{"compound": "HfO2:Mg (Pca2₁, 3.12% cation-site substitution, 1.56% of O sites vacant for charge balance)", "system": "+1% biaxially strained (001) film, disorder represented by a single Hf31MgO63 SQS, concerted polarization flip, polar and spacer layers exchanging roles", "method": "r2SCAN+rVV10", "mean travel of the anions relative to the cations [Å]": 0.533, "effective charge of an anion over its travel [e]": -1.91}
{"compound": "polar orthorhombic (Pca21) HfO2 with Gd on 12.5% of the cation sites and Nb on 12.5% of the cation sites", "system": "stress-free, one quasi-random Hf24Gd4Nb4O64 cell, uniform polarization reversal with oxygen crossing the cation planes, through Pbcm", "method": "r2SCAN+rVV10", "mean travel of the anions relative to the cations [Å]": 0.698, "effective charge of an anion over its travel [e]": -2.03}
{"compound": "Pca2₁ Hf0.5Zr0.5O2 with 6.25% Si on the cation sites", "system": "(111) epitaxial film, biaxial strain of -1%, alloy modelled by one Hf15Zr15Si2O64 SQS, spatially uniform switching by oxygen transit through the metal planes, via Pbcm", "method": "r2SCAN+rVV10", "mean travel of the anions relative to the cations [Å]": 0.808, "effective charge of an anion over its travel [e]": -2.04}
{"compound": "polar orthorhombic (Pca21) ZrO2 with Gd on 3.12% of the cation sites and Ta on 3.12% of the cation sites", "system": "cell relaxed to zero stress, single Zr30GdTaO64 SQS, all units switched together through Pbcm, oxygen penetrating the cation planes", "method": "r2SCAN+rVV10", "mean travel of the anions relative to the cations [Å]": 0.697, "effective charge of an anion over its travel [e]": -2.02}
{"compound": "HfO2:Ca (Pca2₁, 3.12% cation-site substitution, 1.56% of O sites vacant for charge balance)", "system": "cell relaxed to zero stress, single Hf31CaO63 SQS, all units switched together through Pbcm, oxygen penetrating the cation planes", "method": "r2SCAN+rVV10", "mean travel of the anions relative to the cations [Å]": 0.692, "effective charge of an anion over its travel [e]": -2.02}
{"compound": "Pca2₁ HfO2 with 6.25% Ce on the cation sites", "system": "uniform switching through the tetragonal structure, (111) film, ε_biax = +2%, one quasirandom Hf30Ce2O64 cell", "method": "r2SCAN+rVV10", "mean travel of the anions relative to the cations [Å]": 0.516, "effective charge of an anion over its travel [e]": -1.92}
{"compound": "HfO2:Sr (Pca2₁, 3.12% cation-site substitution, 1.56% of O sites vacant for charge balance)", "system": "(111) epitaxial film, biaxial strain of +3%, alloy modelled by one Hf31SrO63 SQS, spatially uniform switching by oxygen transit through the metal planes, via Pbcm", "method": "r2SCAN+rVV10", "mean travel of the anions relative to the cations [Å]": 0.793, "effective charge of an anion over its travel [e]": -2.04}
{"compound": "Y–Ga co-doped polar o-phase Hf0.5Zr0.5O2 (Pca2_1) with Y on 6.25% and Ga on 6.25% of cation sites, compensated by vacancies on 3.12% of O sites", "system": "mechanically free, single SQS configuration Hf14Zr14Y2Ga2O62, uniform polarization flip, spacer layers turn polar and polar layers turn into spacers", "method": "r2SCAN+rVV10", "mean travel of the anions relative to the cations [Å]": 0.430, "effective charge of an anion over its travel [e]": -1.96}
{"compound": "AlN (wurtzite), Mg content 12.5% and Sn content 12.5% of cation sites", "system": "fully relaxed, one Al36Mg6Sn6N48 SQS, uniform switching through the layered hexagonal (P6_3/mmc) structure", "method": "r2SCAN+rVV10", "mean travel of the anions relative to the cations [Å]": 1.191, "effective charge of an anion over its travel [e]": -2.99}
{"compound": "Pca2₁ ZrO2 with 6.25% Ce on the cation sites", "system": "uniform switching through the tetragonal structure, (001) film, ε_biax = -1%, one quasirandom Zr30Ce2O64 cell", "method": "r2SCAN+rVV10", "mean travel of the anions relative to the cations [Å]": 0.572, "effective charge of an anion over its travel [e]": -2.00}
{"compound": "Pca2₁ Hf0.5Zr0.5O2 with 6.25% Te on the cation sites", "system": "no applied stress, one quasirandom Hf15Zr15Te2O64 supercell, single-domain homogeneous reversal by way of the T phase (P4_2/nmc)", "method": "r2SCAN+rVV10", "mean travel of the anions relative to the cations [Å]": 0.559, "effective charge of an anion over its travel [e]": -1.88}
{"compound": "Hf0.5Zr0.5O2:Al (Pca2₁, 6.25% cation-site substitution, 1.56% of O sites vacant for charge balance)", "system": "(111) epitaxial film, biaxial strain of -2%, alloy modelled by one Hf15Zr15Al2O63 SQS, spatially uniform switching by oxygen transit through the metal planes, via Pbcm", "method": "r2SCAN+rVV10", "remark": "the polar phase is strongly distorted", "mean travel of the anions relative to the cations [Å]": 0.810, "effective charge of an anion over its travel [e]": -2.01}
{"compound": "polar orthorhombic (Pca21) HfO2 with Co on 3.12% of the cation sites and compensating vacancies on 1.56% of the O sites", "system": "stress-free, one quasi-random Hf31CoO63 cell, uniform polarization reversal with oxygen crossing the cation planes, through Pbcm", "method": "r2SCAN+rVV10", "mean travel of the anions relative to the cations [Å]": 0.693, "effective charge of an anion over its travel [e]": -2.02}
{"compound": "Hf0.5Zr0.5O2:Ca (Pca2₁, 3.12% cation-site substitution, 1.56% of O sites vacant for charge balance)", "system": "uniform switching through the tetragonal structure, (111) film, ε_biax = 0%, one quasirandom Zr16Hf15CaO63 cell", "method": "r2SCAN+rVV10", "mean travel of the anions relative to the cations [Å]": 0.531, "effective charge of an anion over its travel [e]": -1.97}
{"compound": "Hf0.5Zr0.5O2:Sc (Pca2₁, 6.25% cation-site substitution, 1.56% of O sites vacant for charge balance)", "system": "0% biaxially strained (001) film, disorder represented by a single Hf15Zr15Sc2O63 SQS, concerted polarization flip, polar and spacer layers exchanging roles", "method": "r2SCAN+rVV10", "mean travel of the anions relative to the cations [Å]": 0.540, "effective charge of an anion over its travel [e]": -1.96}
{"compound": "6.25% Si-substituted polar orthorhombic ZrO2 (Pca21) with layer-by-layer dopant filling of adjacent cation planes normal to b", "system": "crossing pathway (O through the cation planes, via Pbcm), uniform ferroelectric switching in a Zr30Si2O64 supercell at zero stress", "method": "r2SCAN+rVV10", "mean travel of the anions relative to the cations [Å]": 0.833, "effective charge of an anion over its travel [e]": -2.03}
{"compound": "Pca2₁ ZrO2 with 6.25% Ge on the cation sites", "system": "(001) epitaxial film, biaxial strain of +1%, alloy modelled by one Zr30Ge2O64 SQS, spatially uniform switching by oxygen transit through the metal planes, via Pbcm", "method": "r2SCAN+rVV10", "mean travel of the anions relative to the cations [Å]": 0.824, "effective charge of an anion over its travel [e]": -2.05}
{"compound": "polar orthorhombic (Pca21) ZrO2 with Mg on 3.12% of the cation sites and compensating vacancies on 1.56% of the O sites", "system": "(001) film at +3% biaxial strain, one quasi-random Zr31MgO63 cell, uniform polarization reversal with the polar and spacer layers swapping roles", "method": "r2SCAN+rVV10", "mean travel of the anions relative to the cations [Å]": 0.441, "effective charge of an anion over its travel [e]": -1.84}
{"compound": "Pca2₁ Hf0.5Zr0.5O2 with 6.25% Ce on the cation sites", "system": "uniform switching through the tetragonal structure, (001) film, ε_biax = -2%, one quasirandom Hf15Zr15Ce2O64 cell", "method": "r2SCAN+rVV10", "mean travel of the anions relative to the cations [Å]": 0.585, "effective charge of an anion over its travel [e]": -2.03}
{"compound": "La–Ga co-doped polar o-phase Hf0.5Zr0.5O2 (Pca2_1) with La on 3.12% and Ga on 3.12% of cation sites, compensated by vacancies on 1.56% of O sites", "system": "mechanically free, single SQS configuration Hf15Zr15LaGaO63, uniform polarization flip, spacer layers turn polar and polar layers turn into spacers", "method": "r2SCAN+rVV10", "mean travel of the anions relative to the cations [Å]": 0.520, "effective charge of an anion over its travel [e]": -1.96}
{"compound": "polar orthorhombic (Pca2_1) ZrO2, Si on 6.25% of cation sites, uncompensated O vacancies on 1.56% of O sites", "system": "cell relaxed to zero stress, single Zr30Si2O63 SQS, all units switched together through Pbcm, oxygen penetrating the cation planes", "method": "r2SCAN+rVV10", "mean travel of the anions relative to the cations [Å]": 0.803, "effective charge of an anion over its travel [e]": -2.03}
{"compound": "Y–Gd co-doped polar o-phase Hf0.5Zr0.5O2 (Pca2_1) with Y on 6.25% and Gd on 6.25% of cation sites, compensated by vacancies on 3.12% of O sites", "system": "cell relaxed to zero stress, single Hf14Zr14Y2Gd2O62 SQS, all units switched together through Pbcm, oxygen penetrating the cation planes", "method": "r2SCAN+rVV10", "mean travel of the anions relative to the cations [Å]": 0.770, "effective charge of an anion over its travel [e]": -2.01}
{"compound": "polar orthorhombic (Pca21) Hf0.5Zr0.5O2 with Lu on 3.12% of the cation sites and Ta on 3.12% of the cation sites", "system": "no applied stress, one quasirandom Hf15Zr15LuTaO64 supercell, single-domain homogeneous reversal by way of the T phase (P4_2/nmc)", "method": "r2SCAN+rVV10", "mean travel of the anions relative to the cations [Å]": 0.573, "effective charge of an anion over its travel [e]": -1.96}
{"compound": "polar Pca2₁ HfO2 with cation-site La and anion-site F fractions of 3.12% and 1.56% respectively", "system": "cell relaxed to zero stress, single Hf31LaO63F SQS, all units switched together through Pbcm, oxygen penetrating the cation planes", "method": "r2SCAN+rVV10", "mean travel of the anions relative to the cations [Å]": 0.695, "effective charge of an anion over its travel [e]": -2.01}
{"compound": "polar orthorhombic (Pca21) ZrO2 with Al on 6.25% of the cation sites and F on 3.12% of the anion sites", "system": "stress-free, one quasi-random Zr30Al2O62F2 cell, uniform polarization reversal with oxygen crossing the cation planes, through Pbcm", "method": "r2SCAN+rVV10", "mean travel of the anions relative to the cations [Å]": 0.771, "effective charge of an anion over its travel [e]": -1.95}
{"compound": "ZrO2:Sc (Pca2₁, 6.25% cation-site substitution, 1.56% of O sites vacant for charge balance)", "system": "mechanically free, single SQS configuration Zr30Sc2O63, uniform polarization flip, spacer layers turn polar and polar layers turn into spacers", "method": "r2SCAN+rVV10", "mean travel of the anions relative to the cations [Å]": 0.537, "effective charge of an anion over its travel [e]": -1.97}
{"compound": "Pca2₁ HfO2 with 50% Zr on the cation sites", "system": "no applied stress, one quasirandom Hf16Zr16O64 supercell, single-domain homogeneous reversal by way of the T phase (P4_2/nmc)", "method": "r2SCAN+rVV10", "mean travel of the anions relative to the cations [Å]": 0.574, "effective charge of an anion over its travel [e]": -1.96}
{"compound": "HfO2 (Pca2₁)", "system": "film orientation (011), biaxial strain -3%, switching mode uniform, path via tetragonal", "method": "r2SCAN+rVV10", "mean travel of the anions relative to the cations [Å]": 0.604, "effective charge of an anion over its travel [e]": -1.99}
{"compound": "Hf0.5Zr0.5O2:In (Pca2₁, 12.5% cation-site substitution, 3.12% of O sites vacant for charge balance)", "system": "cell relaxed to zero stress, single Hf14Zr14In4O62 SQS, all units switched together through Pbcm, oxygen penetrating the cation planes", "method": "r2SCAN+rVV10", "mean travel of the anions relative to the cations [Å]": 0.770, "effective charge of an anion over its travel [e]": -2.01}
{"compound": "Hf0.5Zr0.5O2:La (Pca2₁, 6.25% cation-site substitution, 1.56% of O sites vacant for charge balance)", "system": "uniform switching through the tetragonal structure, (111) film, ε_biax = +2%, one quasirandom Hf15Zr15La2O63 cell", "method": "r2SCAN+rVV10", "remark": "the tetragonal structure is distorted", "mean travel of the anions relative to the cations [Å]": 0.477, "effective charge of an anion over its travel [e]": -1.94}
{"compound": "polar orthorhombic (Pca21) ZrO2 with Sc on 6.25% of the cation sites and Ta on 6.25% of the cation sites", "system": "stress-free, one quasi-random Zr28Sc2Ta2O64 cell, uniform polarization reversal with oxygen crossing the cation planes, through Pbcm", "method": "r2SCAN+rVV10", "mean travel of the anions relative to the cations [Å]": 0.696, "effective charge of an anion over its travel [e]": -2.02}
{"compound": "Pca21-phase ZrO2 in which Ge fills adjacent cation planes normal to a in turn, on 12.5% of the cation sites", "system": "zero stress, Zr28Ge4O64 supercell, homogeneous polarization switching via the tetragonal phase", "method": "r2SCAN+rVV10", "mean travel of the anions relative to the cations [Å]": 0.408, "effective charge of an anion over its travel [e]": -1.91}